Simulation summary

1. SiF₃(GeH₃) + H₂O → SiF₃(OH) + GeH₄ (in water), in pure water, 1 M undissociated molecules, continuum solvation only: r2SCAN-D4/SMD//B3LYP-D4 (remark: checked against only a few measurements) Gibbs energy of reaction at 25 °C -103.5 kJ/mol
2. tungstenite (WS₂) (P6₃/mmc, no. 194), Hᵢ–Hᵢ pair, 2H polytype, at the measured lattice, charge 0, C2h symmetry, local vibrational mode: the 3rd highest of 5, mainly a rattling of the whole H2 molecule: RPBE harmonic wavenumber 661 cm-1
3. cubic RhSi (P2₁3, no. 198), complex of one Rh atom on an Si site and one Si vacancy: DFT-r2SCAN (remark: this method missed its lab check on diffusion in compounds) migration barrier 0.97 eV, activation energy of diffusion, formation plus migration (stoichiometric crystal at 300 °C) 3.92 eV
4. the gas-phase reaction VOCl3 + NH3 → VOCl2(NH2) + HCl: transition-state theory on CCSD(T)//PBE0-D3(BJ) (remark: not checked against measurements; the barrier from the reactants' complex may be much higher) log10 of the rate per molecule in s⁻¹ under 100 Pa of the co-reactant (200 °C) -5.8, log10 of the rate per molecule in s⁻¹ under 100 Pa of the co-reactant (300 °C) -4.3, log10 of the rate per molecule in s⁻¹ under 100 Pa of the co-reactant (400 °C) -3.2
5. amorphous HfO2 with 6.7 OH per nm², surface O atom (bonded to 4 Hf; 3.5 Å below the surface's top heavy atom): PBEsol ΔSCF on r2SCAN+rVV10 geometries (remark: its lab check passed, but had no case like this; one small patch, and a learned potential made the glass) core-level O 1s binding energy (from the vacuum level, calibrated to one measured line) 534.12 eV, core-level O 1s binding-energy shift (relative to the substrate's own line) -0.39 eV
6. the gas-phase reaction YCl3(NCMe) → YCl3 + MeCN, NCMe: acetonitrile: a collision-limit estimate on r2SCAN-D4//PBE0-D3(BJ) (remark: not checked against measurements) log10 of an upper bound on the high-pressure rate constant in s⁻¹ (200 °C) 2.3, log10 of an upper bound on the high-pressure rate constant in s⁻¹ (300 °C) 4.8, log10 of an upper bound on the high-pressure rate constant in s⁻¹ (400 °C) 6.6
7. oxygen interstitial in melt-quenched amorphous InGaZnO₄ (270 K/ps), at a site where it rests at charge 0 as a peroxide ion, with O bonded to Ga at 2.05 Å, and O bonded to Zn at 1.98 Å, In at 2.28 Å, In at 2.29 Å, Fermi level at the conduction band minimum, against ½O2: DD-PBE0 (remark: a learned potential made the glass; not checked against measurements, and a related check on crystals missed; one site in one model; includes a lasting rearrangement of the glass) formation energy (charge -2) -1.92 eV
8. α-quartz SiO₂(0001) with a geminal silanol density of 9.7 nm⁻², etch step (*O)2SiF2 + CH2F2(g) → (*O)SiF3 + *OCH2F (CH2F2 breaking the Si-O back bond), 1.44 nm² supercell: transition-state theory on HSE06-D3(BJ)//r2SCAN+rVV10 with a CCSD(T) cluster correction (remark: r2SCAN+rVV10 missed its lab check on barriers; a lower path may exist) log10 of the rate of crossing the barrier in s⁻¹ (from the gas at 1 Torr, per free site, 25 °C) -51.3, log10 of the rate of crossing the barrier in s⁻¹ (from the gas at 1 Torr, per free site, 250 °C) -29.0, log10 of the rate of crossing the barrier in s⁻¹ (from the gas at 1 Torr, per free site, 600 °C) -16.9, log10 of the rate constant of crossing the barrier in s⁻¹ (from the adsorbed state, 25 °C) -45.7, log10 of the rate constant of crossing the barrier in s⁻¹ (from the adsorbed state, 250 °C) -21.5, log10 of the rate constant of crossing the barrier in s⁻¹ (from the adsorbed state, 600 °C) -8.6
9. gas-phase dissociative electron attachment e⁻ + SbCl2(SMe) → SbCl(SMe) + Cl⁻: r2SCAN-D4//ωB97X-D3(BJ) (remark: not checked against measurements) thermochemical threshold energy at 0 K -0.18 eV
10. hydroxylated m-ZrO₂(-111) with 4.5 bridging OH/nm², reaction O-H* + Ru(EtCp)(NC4H4) → O-Ru(EtCp)* + pyrrole (Ru(EtCp)(NC4H4) = (ethylcyclopentadienyl)(pyrrolyl)ruthenium), 1.33 nm² surface unit cell: rev-vdW-DF2//r2SCAN+rVV10 (remark: r2SCAN+rVV10 missed its lab check on barriers; a higher saddle may lie on the way; a lower path may exist) activation barrier (from the adsorbed state) 1.62 eV, transition-state energy (relative to the separated reactants) 0.20 eV
11. single O vacancy in a freestanding SnO monolayer: r2SCAN+rVV10 with spin–orbit coupling (remark: such values missed their lab check) transition level above valence band (+1/0) 1.19 eV, transition level below conduction band (+1/0) 2.22 eV, transition level relative to the vacuum level (+1/0) -4.67 eV, transition level above valence band (0/-1) 2.96 eV, transition level below conduction band (0/-1) 0.45 eV, transition level relative to the vacuum level (0/-1) -2.90 eV
12. Th segregant at the Σ11 (113)[1-10] STGB in fcc Ir, one Ir atom replaced by solute per 0.86 nm² of GB, 1.3 Å from the boundary plane: DFT-r2SCAN (remark: this method missed its lab check) segregation energy from a substitutional site in bulk Ir (negative if bound) -0.91 eV
13. gas-phase fragmentation [Nb(NH₂)]⁻ → [NH₂]⁻ + Nb: ωB97M-V//ωB97X-D3(BJ) (remark: not checked against measurements) dissociation energy at 0 K 3.75 eV
14. bare Co(0001) slab, reaction Ru(EtCp)2 → C14H17Ru* + H* (by C-H scission; Ru(EtCp)2 = bis(ethylcyclopentadienyl)ruthenium) at a full inhibitor layer of ethanol (bound by EtOH → C2H5O* + ½ H2; 5.4 per nm²), less one molecule per cell,, 1.47 nm² surface unit cell: r2SCAN+rVV10 (remark: not checked against measurements; an unconfirmed saddle; the reference layer relaxed to a lower form) transition-state energy (relative to the separated reactants) 0.82 eV, activation barrier (from the adsorbed state) 1.42 eV, shift of the transition-state energy by the inhibitor (inhibited less uninhibited surface, each at its best site) 1.43 eV
15. SnO2 (P42/mnm) with As on 6.25% of the Sn sites (1.7×10²¹ cm⁻³), periodic array of neutral dopants, at the undoped r2SCAN lattice: DFT-r2SCAN (remark: not checked against measurements) mean linear lattice strain if the cell were freed -0.174 %, lattice strain along c if the cell were freed -0.202 %, lattice strain perpendicular to c if the cell were freed -0.160 %, linear lattice strain per dopant density -1.01 Å³, calculated change in the band gap from the dopants' lattice strain alone 0.062 eV
16. L12 Al3Sc(111) / one sheet of graphene / L12 Al3Sc(111) junction, listed from the bottom up, matched at 3:16:3 surface cells, strained by up to 0.9%, each crystal's close-packed rows turned from the last one's by 30° then 30°, the two leads aligned, taking the sheet's zigzag rows: r2SCAN + Landauer transport (remark: this method missed its lab check on sharp joins of pure metals; an idealized interface) specific resistance 30.2 fΩ m², mean electron reflection probability 94.3 %, Landauer conductance per area 0.03127 ×10¹⁵ S/m²